First-principles data

ordered InP0.5As0.5 (Pca21) by HSEsol (remark: doubtful: the gap is so narrow that the bands may be crossed or inverted) => calculated band gap 0.09 eV
KSnFBr2 (P21/m) by HSE06+D3 => calculated band gap 3.69 eV